Simulation summary

Compound, Space group, Functional, G-modulus [GPa], Modulus of elasticity [GPa]
La2Ti2O7, P21, r²SCAN, 69, 179
BaH(BH4), F-43m, r²SCAN+rVV10, 10.9, 29.3
CaPoF6, R-3, r²SCAN+rVV10, 12, 29.4
Sr2ScSbO6, P21/c, r²SCAN, 88, 224
BaSn(BO3)2, Pa-3, r²SCAN+rVV10, 48.9, 130
LuCoC2, Amm2, r²SCAN, 108, 272
LiMgPdSn-type MnFeCoSi, -, r²SCAN, 132.5, 335
γ-Be2(BO3)F, -, r²SCAN+rVV10, 53.7, 142
Nb4Ni4Si7, I4/mmm, r²SCAN, 119, 301
Ca3PbSn2, P4/mmm, r²SCAN, 26, 64
Sc2MoO6, P321, r²SCAN+U, 71.1, 187
Li6O2(O2), C2/m, r²SCAN, 58, 139
Sr4H4I3Cl, Pmm2, r²SCAN+rVV10, 18.3, 45.4
Ca2MgMoO6, P2_1/c, r²SCAN+U, 85, 215
DyPd2Ga3, P6/mmm, r²SCAN, 60, 156
NaLuF4, I4/mcm, r²SCAN, 40.4, 102
Gd3B2N3, Cmmm, r²SCAN, 117.8, 286
K4Hf3Se14, C2/c, r²SCAN+rVV10, 12.3, 31.2
SrSbS2Cl, Pnma, r²SCAN+rVV10, 16.4, 42.7
Cs2SrH4, I4/mmm, r²SCAN+rVV10, 9.8, 24.5
AgAlCl4, I-4, r²SCAN+rVV10, 3.2, 8.9
BaCo6Ni6B6, R-3m, r²SCAN, 113.1, 283
LaCuGe2, Cmcm, r²SCAN, 47, 119
HoTiTaO6, Pna2_1, r²SCAN, 102, 261